Simulation summary

Within HSE, interstitial C near the interface of SiO2 on 4H-SiC(1-100) (1.2 Å into the amorphous SiO2 from interface 2, bonded to 1 C + 3 Si at charge +2, bonded to 4 Si at charge -2) (remark: one site in one model; the defect moves or rebonds away from this site) is found to have a net spin moment (charge state -2) of 0.00 μB, a length of the C atom's shortest bond, to Si (charge state -2) of 1.842 Å and an intrinsic atomic orbital (IAO) charge of the C atom (charge state -2) of -1.10 e. Within HSE, missing N atom near the interface of a Si$_{2}$N$_{2}$O film on Si(001) (0.2 Å into Si from interface 1, 3-fold Si-coordinated site) (remark: one site in one model) is found to have a net spin moment (charge state -1) of 0.00 μB and a shortest distance across the vacancy, Si-Si (charge state -1) of 2.57 Å.